Simulation summary

CaSnN2 in Pna21, (210) surface by DFT (r2SCAN) → surface energy 1.40 J/m2
MgIrIn5 in P4/mmm, (113) surface by DFT (r2SCAN) → surface energy 0.56 J/m2
Ta5W11 in Pm, (10-1) surface by DFT (r2SCAN) → surface energy 3.28 J/m2
MgCu2-type Ni<sub>2</sub>Sc, (110) slab, spin-restricted by DFT (r2SCAN) → surface energy 2.12 J/m2
CuHgInTe3 in Cm, (31-1) surface by r2SCAN+rVV10 → surface energy 0.47 J/m2
smithite (AgAsS<sub>2</sub>), (101) slab by DFT (r2SCAN) → surface energy 0.19 J/m2
Al<sub>3</sub>Fe<sub>4</sub>Si in P4/mmm, (103) slab by DFT (r2SCAN) → surface energy 1.81 J/m2
Nb<sub>3</sub>Sb in Pm-3n, (110) slab by DFT (r2SCAN) → surface energy 2.07 J/m2
ordered BeTe<sub>0.75</sub>Se<sub>0.25</sub> in P-43m, (110) slab by r2SCAN+rVV10 → surface energy 0.58 J/m2
IrMgY<sub>4</sub> in F-43m, (331) slab by DFT (r2SCAN) → surface energy 1.13 J/m2
Ru<sub>3</sub>YB<sub>2</sub> in P6/mmm, (11-20) slab by DFT-PBEsol → surface energy 2.51 J/m2
ordered Sr<sub>0.75</sub>Ca<sub>0.25</sub>Si<sub>2</sub> in R32, (0001) slab by DFT (r2SCAN) → surface energy 0.85 J/m2
Sn<sub>2</sub>Cu<sub>2</sub>Y in P4/nmm, (104) slab by DFT (r2SCAN) → surface energy 0.94 J/m2
ZnSc<sub>4</sub> in I4/mmm, (105) slab by DFT-PBEsol → surface energy 1.36 J/m2
La3HgO2 in C2/m, (100) surface by DFT (r2SCAN) → surface energy 0.59 J/m2
Sn<sub>2</sub>CuSb<sub>3</sub> in Cc, (100) slab by DFT (r2SCAN) → surface energy 0.49 J/m2
NaAsS<sub>2</sub> in P2<sub>1</sub>/c, (010) slab by r2SCAN+rVV10 → surface energy 0.23 J/m2
OsPS in P21/c, (100) surface by DFT (r2SCAN) → surface energy 1.31 J/m2
HgIn4Te3 in P2/c, (111) surface by DFT (r2SCAN) → surface energy 0.25 J/m2
Nb<sub>2</sub>LiO<sub>5</sub> in P1, (112) slab by DFT (r2SCAN) (remark: may be polar) → surface energy 0.91 J/m2
Al2Te3 in Cc, (100) surface by DFT (r2SCAN) (remark: may be polar) → surface energy 0.40 J/m2
ZnAg<sub>2</sub>SiTe<sub>4</sub> in I-42m, (101) slab by r2SCAN+rVV10 → surface energy 0.40 J/m2
YLi<sub>5</sub>S<sub>4</sub> in Immm, (121) slab by DFT (r2SCAN) → surface energy 0.45 J/m2
GaLa<sub>2</sub>P in Cmcm, (101) slab by DFT (r2SCAN) → surface energy 0.78 J/m2
ordered ScSe<sub>0.5</sub>S<sub>0.5</sub> in R-3m, (10-14) slab by DFT (r2SCAN) → surface energy 0.60 J/m2
Ca2Rh12Sb7 in P-6, (10-10) surface by DFT (r2SCAN) → surface energy 1.24 J/m2
Pb<sub>2</sub>Pd<sub>3</sub>Sb in P6<sub>3</sub>/mmc, (10-10) slab by r2SCAN+rVV10 → surface energy 0.98 J/m2
perovskite BiSrO<sub>3</sub>, (111) slab by DFT (r2SCAN) (remark: perhaps lowered by a distortion) → surface energy 0.68 J/m2
YCo3Ni2 in Cmmm, (110) surface by DFT (r2SCAN) → surface energy 1.84 J/m2
Rb3SbSe4 in Pnma, (011) surface by r2SCAN+rVV10 → surface energy 0.27 J/m2
Ti2GaSi3 in C2, (110) surface by DFT (r2SCAN) → surface energy 1.47 J/m2
CdAlSbS in Pca21, (010) surface by DFT (r2SCAN) → surface energy 0.29 J/m2